First-principles data

Q: What does r2SCAN meta-GGA give for AsGd4Se3 (R-3m, no. 166)?
A: The density is 7.84 g/cm³, the energy above competing phases is 8 meV/atom, the cohesive energy is 5.31 eV/atom and the states at Fermi level is 0.49 per eV per atom.

Q: What does GGA-PBEsol give for Bi5Cu4S10 (C2/m, no. 12)?
A: The density is 6.73 g/cm³, the energy above competing phases is 6 meV/atom and the states at Fermi level is 0.36 per eV per atom.
Measurements on Bi5Cu4S10 (C2/m) find a density of 6.39 g/cm³ (single crystal, X-ray density, X-ray diffraction).